DFT results

PET-OMat-S (machine-learned potential) run on MnCo7 (P4/mmm), +2.4% biaxial strain in the (001) plane finished: strain energy = 6.650 meV per atom, ⟨σ_∥⟩ (tension positive) = 3.698 GPa
PET-OMAD-S (machine-learned potential) run on orthorhombic In₃GaPAs₃ (Pmm2), -3% biaxial strain in the (001) plane, other dimensions held finished: strain energy = 20.49 meV per atom, ⟨σ_∥⟩ (tension positive) = -4.467 GPa
PET-OMat-S (machine-learned potential) run on cubic NaLiMn₄S₈ (F-43m), -1% biaxial strain in the (110) plane finished: strain energy = 0.578 meV per atom, ⟨σ_∥⟩ (tension positive) = -0.466 GPa
PET-MAD-S 1.6+D3(BJ) (machine-learned potential) run on O3-NaScO2 (R-3m), +1.2% uniaxial strain along [0001] finished: strain energy = 0.928 meV per atom, axial stress under uniaxial loading (tensile positive) = 2.107 GPa
DFT (PBEsol) run on monoclinic MgZnO₂ (C2/m), +1% uniaxial strain along [010] finished: strain energy = 0.717 meV per atom, axial stress under uniaxial loading (tensile positive) = 2.416 GPa
PET-OMAD-S (machine-learned potential) run on rhombohedral Ge₂SiN₄ (R3m), +4.5% biaxial strain in the (11-20) plane, other dimensions held finished: strain energy = 69.09 meV per atom, ⟨σ_∥⟩ (tension positive) = 23.72 GPa
DFT (PBEsol) run on trigonal Cd₂HgTe₃ (P3m1), +2.25% shear strain between [1-100] and [11-20] finished: strain energy = 0.661 meV per atom, shear stress = 0.310 GPa
DFT (PBEsol) run on tetragonal MnCo₄Ni₃ (P-4m2), +3% biaxial strain in the (100) plane (remark: doubtful) finished: strain energy = 13.92 meV per atom
revTPSS run on hexagonal CsMgCl₃, -4.5% biaxial strain in the (0001) plane, other dimensions held finished: strain energy = 14.93 meV per atom, ⟨σ_∥⟩ (tension positive) = -2.000 GPa
WC run on trigonal CaCd₂As₂ (P-3m1), +3% biaxial strain in the (0001) plane, other dimensions held finished: strain energy = 18.79 meV per atom, ⟨σ_∥⟩ (tension positive) = 3.880 GPa
PBE+D3 run on rhombohedral Hg₄ZnS₅ (R3m), -2.4% biaxial strain in the (10-10) plane finished: strain energy = 5.656 meV per atom, ⟨σ_∥⟩ (tension positive) = -1.495 GPa
EAM (force field) run on 4H-Ag (P63/mmc), +1.2% biaxial strain in the (0001) plane finished: strain energy = 2.522 meV per atom, ⟨σ_∥⟩ (tension positive) = 1.925 GPa
optB88-vdW run on BaTiO3 (Amm2), -3% biaxial strain in the (001) plane finished: strain energy = 27.75 meV per atom, ⟨σ_∥⟩ (tension positive) = -11.46 GPa
r2SCAN meta-GGA run on NaBaZrBiO6 (P4/nmm), -1% uniaxial strain along [110] finished: strain energy = 1.372 meV per atom, axial stress under uniaxial loading (tensile positive) = -2.838 GPa
MACE-MPA-0 (machine-learned potential) run on rhombohedral CsNbF₆ (R-3), -1% uniaxial strain along [0001] (remark: doubtful) finished: strain energy = 0.191 meV per atom, axial stress under uniaxial loading (tensile positive) = -0.291 GPa
PBE+D3(BJ) run on CaSO4 (F-43m), +1% uniaxial strain along [001] finished: strain energy = 0.061 meV per atom, axial stress under uniaxial loading (tensile positive) = 0.079 GPa
GFN1-xTB (tight binding) run on CoNi2Si6 (Immm), +1.5% biaxial strain in the (001) plane finished: strain energy = 3.048 meV per atom, ⟨σ_∥⟩ (tension positive) = 1.863 GPa
PET-OMAD-S (machine-learned potential) run on AgCl (F-43m), +2% uniaxial strain along [110] finished: strain energy = 0.283 meV per atom, axial stress under uniaxial loading (tensile positive) = 0.206 GPa
PET-MAD-S 1.6+D3(BJ) (machine-learned potential) run on tetradymite-type Sb₂SeTe₂ (R-3m), +1.5% uniaxial strain along [11-20] finished: strain energy = 1.044 meV per atom, axial stress under uniaxial loading (tensile positive) = 0.727 GPa
DFT (PBE) run on monoclinic ScInSi₂O₇ (C2), +3% uniaxial strain along [010], other dimensions held finished: strain energy = 6.840 meV per atom, axial stress under uniaxial loading (tensile positive) = 6.289 GPa
PET-OMat-S (machine-learned potential) run on tetragonal Mn₃PtNi₈ (P4/mmm), +1.2% biaxial strain in the (001) plane finished: strain energy = 2.240 meV per atom, ⟨σ_∥⟩ (tension positive) = 2.475 GPa
GFN1-xTB (tight binding) run on TiO₂(B) (C2/m), +2.4% uniaxial strain along [010] finished: strain energy = 3.036 meV per atom, axial stress under uniaxial loading (tensile positive) = 3.751 GPa
r2SCAN meta-GGA run on wurtzite GaN (P63mc), +0.5% biaxial strain in the (0001) plane finished: strain energy = 0.802 meV per atom, ⟨σ_∥⟩ (tension positive) = 2.266 GPa
PET-OMAD-S (machine-learned potential) run on hexagonal Sc₂In (P6₃/mmc), -3.6% biaxial strain in the (10-10) plane finished: strain energy = 23.32 meV per atom, ⟨σ_∥⟩ (tension positive) = -4.998 GPa
DFT (PBEsol) run on monoclinic Pt₂NiCu₃ (Cm), -1% biaxial strain in the (001) plane finished: strain energy = 3.299 meV per atom, ⟨σ_∥⟩ (tension positive) = -4.093 GPa
DFT (PBE) run on cubic WMoO₆ (Fm-3m), +1% uniaxial strain along [111], other dimensions held finished: strain energy = 1.331 meV per atom, axial stress under uniaxial loading (tensile positive) = 3.053 GPa
MACE-MPA-0 (machine-learned potential) run on Mg2Cd2HgSe5 (P3m1), +3% biaxial strain in the (11-20) plane, other dimensions held finished: strain energy = 14.27 meV per atom, ⟨σ_∥⟩ (tension positive) = 2.465 GPa
DFT (PBEsol) run on trigonal PbSiC₂ (P3m1), -2% biaxial strain in the (0001) plane finished: strain energy = 13.11 meV per atom, ⟨σ_∥⟩ (tension positive) = -7.693 GPa
GFN1-xTB (tight binding) run on Si3Ge5 (Pmm2), +0.75% biaxial strain in the (100) plane finished: strain energy = 1.155 meV per atom, ⟨σ_∥⟩ (tension positive) = 1.045 GPa
DFT-LDA run on trigonal Sn₅S₃Se₇ (P3m1), +1.5% biaxial strain in the (0001) plane finished: strain energy = 3.961 meV per atom, ⟨σ_∥⟩ (tension positive) = 1.734 GPa
DFT (PBE) run on tetragonal CaPbHfTiO₆ (I-4), +2% biaxial strain in the (110) plane, other dimensions held finished: strain energy = 9.929 meV per atom, ⟨σ_∥⟩ (tension positive) = 5.614 GPa
DFT (PBEsol) run on orthorhombic CsSnClI₂ (Pmmm), +1% biaxial strain in the (001) plane finished: strain energy = 0.818 meV per atom, ⟨σ_∥⟩ (tension positive) = 0.377 GPa